{"compound": "SrNiSi2", "space_group": "R3m", "system": "(11-20) surface, 9.7 Å film", "method": "DFT-PBEsol", "surface energy [J/m²]": 0.99}
{"compound": "tetragonal Ti5Se4(101) slab", "space_group": "I4/m", "system": "12.9 Å thick", "method": "MS-PBEl", "remark": "doubtful: it includes the strain energy of another functional's geometry", "surface energy [J/m²]": 1.33}
{"compound": "orthorhombic AlRu2LaO6(010) slab", "space_group": "Pmn21", "system": "11.1 Å thick", "method": "DFT-PBEsol", "surface energy [J/m²]": 1.13}
{"compound": "rhombohedral ScLa2(10-10) slab", "space_group": "R32", "system": "5.3 Å thick", "method": "r2SCAN+SOC", "remark": "doubtful: it includes the strain energy of another functional's geometry", "surface energy [J/m²]": 0.86}